DFT results

rhombohedral FePtPdNi (space group R3m), +2% biaxial strain in the (10-10) plane | PBEsol | density of states within about 0.2 eV of the Fermi level: 1.019 states/eV per atom | mean Fermi velocity: 3.443 10⁵ m/s | spin polarisation near the Fermi level: -49.74 % | largest spin moment on one atom: 2.857 μB | energy relative to the unstrained cell: 11.57 meV/atom | mean in-plane stress, positive in tension: 6.893 GPa
tetragonal Ba3RhNbO7 (space group I4mm), +1.2% biaxial strain in the (100) plane | PBEsol (remark: doubtful) | density of states within about 0.4 eV of the Fermi level: 0.225 states/eV per atom